Calculated properties

EV93 predicts that monoclinic CH7N7O4 (space group #7) (remark: doubtful) has a hole mass (harmonic mean over directions) of 5.388 m_e.
MACE-MPA-0 (machine-learned potential) predicts that trigonal CdZn7Te8 (space group #156) has a volume of 30.7 Å³ per atom.